DFT results

With HISS, we obtain for interstitial H next to interstitial H in alpha-quartz SiO2 in P3221 (net spin 1 μB at charge -1 and 0 μB at charge -2) (remark: one charge is never the lowest (negative U); the pair isn't bound at some charges) a configuration coordinate displacement ΔQ for the -1/-2 transition of 4.97 amu^½ Å and a largest shift in atomic position between the relaxed -1 and -2 charge states of 0.86 Å.

With HSE06, we obtain for a Ge vacancy near the interface of pseudomorphic Si0.75Ge0.25 on Si(001) (3.4 Å into the Si0.75Ge0.25 from interface 1, at a site bonded to 2 Ge + 2 Si) (remark: one site in one model; one charge is only metastable; includes a wider rearrangement of the stack; this method missed its lab check; includes rebonding) a configuration coordinate displacement ΔQ for the +2/0 transition of 24.5 amu^½ Å.